First-principles data

With r2SCAN+rVV10, we obtain for CdZnSe2 (P-4m2) a 11 component of the elastic stiffness tensor in Voigt notation of 93.4 GPa, a 12 component of the elastic stiffness tensor in Voigt notation of 33.3 GPa, a 13 component of the elastic stiffness tensor in Voigt notation of 52.6 GPa, a 33 component of the elastic stiffness tensor in Voigt notation of 80.0 GPa, a 44 component of the elastic stiffness tensor in Voigt notation of 28.0 GPa and a 66 component of the elastic stiffness tensor in Voigt notation of 11.7 GPa.

Calculations on C18H22N2O6 (C2) with r2SCAN+rVV10 yield a 44 component of the elastic stiffness tensor in Voigt notation of 5.1 GPa, a 55 component of the elastic stiffness tensor in Voigt notation of 5.5 GPa, a 66 component of the elastic stiffness tensor in Voigt notation of 3.8 GPa, a 15 component of the elastic stiffness tensor in Voigt notation of 1.0 GPa, a 25 component of the elastic stiffness tensor in Voigt notation of -2.0 GPa and a 35 component of the elastic stiffness tensor in Voigt notation of -1.7 GPa.

Calculations on CuPd3O6 (Cmmm) with DFT-r2SCAN (remark: elastically unstable) yield a 11 component of the elastic stiffness tensor in Voigt notation of 293 GPa, a 12 component of the elastic stiffness tensor in Voigt notation of 145 GPa, a 13 component of the elastic stiffness tensor in Voigt notation of 130 GPa, a 22 component of the elastic stiffness tensor in Voigt notation of 356 GPa, a 23 component of the elastic stiffness tensor in Voigt notation of 152 GPa and a 33 component of the elastic stiffness tensor in Voigt notation of 316 GPa.

With DFT-r2SCAN, we obtain for Pd20Te7 (R-3) a 11 component of the elastic stiffness tensor in Voigt notation of 155 GPa, a 12 component of the elastic stiffness tensor in Voigt notation of 106 GPa, a 13 component of the elastic stiffness tensor in Voigt notation of 109 GPa, a 33 component of the elastic stiffness tensor in Voigt notation of 158 GPa, a 44 component of the elastic stiffness tensor in Voigt notation of 22.5 GPa and a 14 component of the elastic stiffness tensor in Voigt notation of 4.5 GPa.

Calculations on CoCuSn4 (P4/mmm) with DFT-r2SCAN yield a 11 component of the elastic stiffness tensor in Voigt notation of 124 GPa, a 12 component of the elastic stiffness tensor in Voigt notation of 67.4 GPa, a 13 component of the elastic stiffness tensor in Voigt notation of 47.3 GPa, a 33 component of the elastic stiffness tensor in Voigt notation of 135 GPa, a 44 component of the elastic stiffness tensor in Voigt notation of 31.6 GPa and a 66 component of the elastic stiffness tensor in Voigt notation of 44.9 GPa.

With DFT-r2SCAN, we obtain for ErRhSi (Pnma) a 11 component of the elastic stiffness tensor in Voigt notation of 240 GPa, a 12 component of the elastic stiffness tensor in Voigt notation of 79.7 GPa, a 13 component of the elastic stiffness tensor in Voigt notation of 102 GPa, a 22 component of the elastic stiffness tensor in Voigt notation of 242 GPa, a 23 component of the elastic stiffness tensor in Voigt notation of 120 GPa and a 33 component of the elastic stiffness tensor in Voigt notation of 182 GPa.

Calculations on RbAuCl4 (C2/c) with r2SCAN+rVV10 yield a 11 component of the elastic stiffness tensor in Voigt notation of 23.6 GPa, a 12 component of the elastic stiffness tensor in Voigt notation of 10.7 GPa, a 13 component of the elastic stiffness tensor in Voigt notation of 12.2 GPa, a 22 component of the elastic stiffness tensor in Voigt notation of 21.5 GPa, a 23 component of the elastic stiffness tensor in Voigt notation of 13.3 GPa and a 33 component of the elastic stiffness tensor in Voigt notation of 22.3 GPa.

With DFT-r2SCAN, we obtain for Ag2Cu(NO3)4 (P-1) a 44 component of the elastic stiffness tensor in Voigt notation of 10.4 GPa, a 55 component of the elastic stiffness tensor in Voigt notation of 11.4 GPa, a 66 component of the elastic stiffness tensor in Voigt notation of 6.8 GPa, a 14 component of the elastic stiffness tensor in Voigt notation of 1.7 GPa, a 15 component of the elastic stiffness tensor in Voigt notation of -1.9 GPa and a 16 component of the elastic stiffness tensor in Voigt notation of 2.8 GPa.